DFT results

Formula & System & Theory & Metastable (2+/+) defect level above the top of the valence band [eV] & Metastable (2+/+) defect level below the bottom of the conduction band [eV] & Metastable (2−/3−) defect level above the top of the valence band [eV] & Metastable (2−/3−) defect level below the bottom of the conduction band [eV] \\
\hline
ferroelectric orthorhombic hafnium oxide & (Al$_{\mathrm{Hf}}$–Sr$_{\mathrm{Hf}}$) defect complex & DFT-HSE06 & 0.42 & 5.66 & 1.62 & 4.46 \\